First-principles data

Ga4 Ni8 Sc2 Ta1 Zr1 (#44) by HSE06 hybrid DFT => electronic density of states near the Fermi level (within about 0.4 eV) 0.460 states/eV per atom, E$_{mix}$ (ref. ScZrNi$_4$Ga$_2$ and ScTaNi$_4$Ga$_2$, both P-6m2) 1.084 meV per atom
SrTi$_4$O$_8$ (strontium titanium oxide) (#166), Zr-on-Ti substitution (Zr$_{\mathrm{Ti}}$) (site 1 of 2), 1/8 substitution by r2SCAN meta-GGA => electronic density of states near the Fermi level (within about 0.4 eV) 0.588 states/eV per atom
D019 Ti$_3$In, Zr-on-Ti substitution (Zr$_{\mathrm{Ti}}$), 1/18 substitution by BEEF-vdW => electronic density of states near the Fermi level (within about 0.4 eV) 1.311 states/eV per atom
B1 Te1 Zr2 (#194) by HSE03 => electronic density of states near the Fermi level (within about 0.4 eV) 0.380 states/eV per atom
Ti-Mo compound Ti$_2$Mo$_3$ (#166), Cr-on-Mo substitution (Cr$_{\mathrm{Mo}}$) (8-fold site), 1/21 substitution by r2SCAN meta-GGA => electronic density of states near the Fermi level (within about 0.4 eV) 0.991 states/eV per atom
Lu$_5$Si$_3$ (lutetium silicide) (#193) by r²SCAN+SOC => electronic density of states near the Fermi level (within about 0.4 eV) 0.468 states/eV per atom
W$_2$TiMoS$_8$ (tungsten titanium molybdenum sulfide) (#25), neutral S vacancy (V$_{\mathrm{S}}$) (next to 2 Ti and 1 W), supercell of 24 atoms by rVV10 (remark: doubtful: the average over energy may be far from the value at the Fermi level itself, and can even change the other way) => electronic density of states near the Fermi level (within about 0.4 eV) 0.195 states/eV per atom
Fe-Pt-Pd-Ni compound Fe$_5$Pt$_2$PdNi$_2$ (#99), Mo-on-Fe substitution (Mo$_{\mathrm{Fe}}$) (next to 4 Fe and 8 Ni), doped with 20% molybdenum by SOGGA => electronic density of states near the Fermi level (within about 0.4 eV) 0.870 states/eV per atom, spin polarisation in the vicinity of the Fermi level -28.14 %, net magnetic moment of the simulation cell (spin only) 12.84 Bohr magnetons, largest local spin magnetic moment μ$_{spin}$ 2.829 Bohr magnetons